First-principles data

At the r²SCAN+rVV10 level, the band of the bend of OH bonded to Hf (the higher in wavenumber of 2 such; one mode per cell) at the reacting site after the step Hf-O-H* + SiMe3(NMe2) → Hf-O-SiMe3* + HNMe2 (earlier: HfCl4 binds at O-H and loses Cl as HCl, then H2O replaces the grafted group's Cl with OH, releasing HCl (three times)) on hydroxylated (101) face of α-cristobalite SiO2 with 4.9 OH nm⁻² present as single silanols (computational cell 1.6 nm² in area) (remark: such values missed their lab check in r2SCAN+rVV10; the product may have lower forms; less sure, as it couples to atoms that were held) shows an ω_harm of 722 cm-1.